[GGA-PBEsol] Pt7Ni5 (P2/m), neutral Ni-on-Pt antisite (next to 7 Ni and 5 Pt), 24-atom cell, Pt-rich (remark: doubtful: it relaxed to a cell whose proportions differ from the given one's by over 8%): formation energy = 0.29 eV